MACE-MPA-0+D3(BJ) (machine-learned potential) run on MgZn₂O₃ (No. 156) finished: formation energy per atom = -1.99 eV/atom
DFT (r2SCAN) run on Fe₃Pt₄Al (No. 47) finished: formation energy per atom = -0.51 eV/atom
DFT (r2SCAN) run on Hf₂MnNi₂ (No. 71) finished: formation energy per atom = -0.37 eV/atom
MACE-MPA-0 (machine-learned potential) run on Co₂CuPtIr₂Si₆ (No. 6) (remark: doubtful: the cells may differ in a second way, such as a distortion that only some of them made, so their differences needn't come from the stated change) finished: formation energy per atom = -0.38 eV/atom
DFT-PBEsol run on BaPb₂GaO₄F (No. 140) finished: formation energy per atom = -1.95 eV/atom
DFT-PBEsol run on GeV5C5Sn (Pmm2) finished: formation energy per atom = 0.40 eV/atom
hybrid DFT (HSE06) run on Rb₂HfCl₄Br₂ (No. 12) finished: formation energy per atom = -2.04 eV/atom
OFR2 run on GaAl₇P₂As₆ (No. 6) (remark: doubtful: it includes the strain energy of another functional's geometry) finished: formation energy per atom = -0.55 eV/atom
DFT (r2SCAN) run on Pd₅Si (No. 189) (remark: doubtful: it includes the strain energy of another functional's geometry) finished: formation energy per atom = -0.24 eV/atom
MACE-MPA-0 (machine-learned potential) run on ordered Ag₂Ga₂.₅Al₀.₅ (No. 123) finished: formation energy per atom = 0.01 eV/atom
LAK run on PdAuAgIn (No. 216) (remark: doubtful: it includes the strain energy of another functional's geometry) finished: formation energy per atom = -0.18 eV/atom
DFT-PBEsol run on In₄SiS₃ (No. 13) finished: formation energy per atom = -0.32 eV/atom
optB88-vdW run on Ag₆Sn (No. 166) (remark: doubtful: it includes the strain energy of another functional's geometry) finished: formation energy per atom = 0.02 eV/atom
DFT-PBEsol run on Zr4TaN4 (I4/m) finished: formation energy per atom = -1.71 eV/atom
r2SCAN+SOC run on Sc₅Zn₄Al (No. 123) finished: formation energy per atom = -0.44 eV/atom
DFT (LDA) run on Sn₄Ge₂Se₃Te₃ (No. 10) (remark: doubtful: it includes the strain energy of another functional's geometry) finished: formation energy per atom = -0.25 eV/atom
DFT-PBEsol run on Sr4TaNbO9 (P3c1) finished: formation energy per atom = -3.03 eV/atom
hybrid DFT (HSE06) run on K₂FeSe₂O₆ (No. 166) (remark: doubtful: it includes the strain energy of another functional's geometry) finished: formation energy per atom = -1.38 eV/atom
DFT (r2SCAN) run on Au2CdGeSe2Te2 (Fmm2) finished: formation energy per atom = -0.18 eV/atom
LAK run on Ru2NiPdSi2 (P4/mmm) (remark: doubtful: it includes the strain energy of another functional's geometry) finished: formation energy per atom = -0.25 eV/atom
AM05 run on CsRbBa₂P₂ (No. 115) finished: formation energy per atom = -0.54 eV/atom
hybrid DFT (HSE06) run on Mg₂GeO₄ (magnesium orthogermanate) (No. 74) finished: formation energy per atom = -2.47 eV/atom
SevenNet-0 (machine-learned potential) run on Sr₂YRuO₆ (strontium yttrium ruthenate) (No. 12) finished: formation energy per atom = -2.46 eV/atom
DFT (r2SCAN) run on P₄SiSe₈ (No. 216) finished: formation energy per atom = -0.02 eV/atom